Compound & Space group & Case & Method & Remark & Transition level ε(0/+) measured from the VBM [eV] & Rate of change with pressure of E$_T$ − E$_V$ for the (+1/0) level [meV/GPa] & ∂(E$_{CBM}$ − ε(+1/0))/∂P [meV/GPa] \\
\hline
β-Si3N4 & P63/m & Ta on Si's site, in its lowest form at each charge & DD-r2SCAN & not checked against measurements & 3.60 & 8 & 6 \\